Li$_{17}$MnTiTa$_{17}$O$_{36}$ (#8) by DFT (r2SCAN) -> formation energy from the elements -2.6 eV per atom
Ga$_{2}$Ti$_{3}$O$_{8}$ (#166) by DFT (r2SCAN) -> formation energy from the elements -2.7 eV per atom
BiAlTeO$_{6}$ (#33) by DFT (r2SCAN) -> formation energy from the elements -1.8 eV per atom
Li$_{2}$Ni$_{4}$O$_{5}$ (#186) by r²SCAN+U+rVV10 -> formation energy from the elements -1.4 eV per atom
Hf$_{12}$PbGe$_{5}$C$_{6}$ (#189) by DFT (r2SCAN) -> formation energy from the elements -0.8 eV per atom
Ba$_{3}$Ca$_{4}$H$_{12}$Cl$_{2}$ (#174) by DFT (r2SCAN) -> formation energy from the elements -1.0 eV per atom
RuPdAlSi (#123) by DFT (r2SCAN) -> formation energy from the elements -0.6 eV per atom
Mg2HfTi2CN4 (R3m) by DFT (r2SCAN) -> formation energy from the elements -1.4 eV per atom